According to PBE, B2 IrAl (Pm-3m) has a Fermi velocity averaged over the Fermi surface of 4.759 10⁵ m/s.

According to LDA, simple cubic antimony (pressurized to 6 GPa) has a Fermi velocity averaged over the Fermi surface of 16.75 10⁵ m/s.

According to PBEsol, CdTe (P63/mmc) has a Fermi velocity averaged over the Fermi surface of 4.552 10⁵ m/s.

At the PW91 level, MoAg (P21/m) (remark: doubtful) shows a Fermi velocity averaged over the Fermi surface of 4.708 10⁵ m/s.

According to LDA, CdPbBi2 (P-4m2, tetragonal) has a Fermi velocity averaged over the Fermi surface of 6.221 10⁵ m/s.

At the r²SCAN level, LuTl3 (Pm-3m, cubic) (using the LaTl3 cell parameters) shows a Fermi velocity averaged over the Fermi surface of 6.414 10⁵ m/s.

According to r²SCAN, ThZn2 (P6/mmm, hexagonal) ([1-100]–[11-20] shear strain: +1.2%) (remark: doubtful) has a Fermi velocity averaged over the Fermi surface of 3.422 10⁵ m/s.

At the r²SCAN level, NiAs-type nickel(II) sulfide (remark: doubtful) shows a Fermi velocity averaged over the Fermi surface of 3.682 10⁵ m/s.

At the r²SCAN level, Ag (Fm-3m) shows a Fermi velocity averaged over the Fermi surface of 14.68 10⁵ m/s, a Drude ħω_p (rms average over x, y and z) of 9.327 eV and a bulk resistivity × MFP, directional mean of 8.505 10⁻¹⁶ Ω m². Experiment gives it a plasma energy of 8.81 eV.

At the PBE level, Sc2TeSe (R-3m, rhombohedral) (using the Bi2TeSe cell parameters) (remark: doubtful) shows a Fermi velocity averaged over the Fermi surface of 2.314 10⁵ m/s.

At the r²SCAN level, BaY2Zr (P-6m2) (remark: doubtful) shows a Fermi velocity averaged over the Fermi surface of 2.680 10⁵ m/s.

According to LDA, CoNiCuIn (F-43m, cubic) has a Fermi velocity averaged over the Fermi surface of 2.433 10⁵ m/s.

According to r²SCAN, MgAgAs-type ErNiSb (under biaxial strain of -0.75% in the (001) plane) has a Fermi velocity averaged over the Fermi surface of 1.182 10⁵ m/s and a highest spin moment of any atom of 2.887 Bohr magnetons.

According to PBE, GaSn3 (Fm-3m, cubic) (pressurized to 1.5 GPa) (remark: doubtful) has a Fermi velocity averaged over the Fermi surface of 11.18 10⁵ m/s.

According to revTPSS, Ru3Ir (Pmm2) (remark: doubtful) has a Fermi velocity averaged over the Fermi surface of 5.280 10⁵ m/s.

According to PBE+D3(BJ), AuSbS2 (P4mm, tetragonal) has a Fermi velocity averaged over the Fermi surface of 9.624 10⁵ m/s.

At the PBEsol level, BaCdSn2 (Amm2, orthorhombic) (remark: doubtful) shows a Fermi velocity averaged over the Fermi surface of 6.019 10⁵ m/s.

At the r²SCAN level, SnCdS2 (P4/mmm) (remark: doubtful) shows a Fermi velocity averaged over the Fermi surface of 7.243 10⁵ m/s.

At the TPSS level, CaSn (Cmcm) (remark: doubtful) shows a Fermi velocity averaged over the Fermi surface of 3.981 10⁵ m/s.

According to LDA, SnVGe2 (P-4m2, tetragonal) (remark: doubtful) has a Fermi velocity averaged over the Fermi surface of 2.385 10⁵ m/s.

According to PBEsol, 4H-Au (P63/mmc) (remark: doubtful) has a Fermi velocity averaged over the Fermi surface of 12.92 10⁵ m/s.

According to r2SCAN+D4, EuTe (europium telluride) (Fm-3m, cubic) has a Fermi velocity averaged over the Fermi surface of 1.708 10⁵ m/s and a highest spin moment of any atom of 6.545 Bohr magnetons. Measurements on it find an ordered moment of 6.94 μB (NaCl type, for Eu, extrapolated to 0 K).

At the MS2 level, NiAg (R-3m, rhombohedral) ([0001] axis strained uniaxially by +1.5%) shows a Fermi velocity averaged over the Fermi surface of 3.233 10⁵ m/s.

At the PBEsol level, TiGa3 (Pm-3m, cubic) (remark: doubtful) shows a Fermi velocity averaged over the Fermi surface of 5.770 10⁵ m/s.